Simulation summary

spinel silicon nitride was studied in GFN1-xTB (tight binding), where its energy relative to the P31c structure equals 30.77 meV/atom.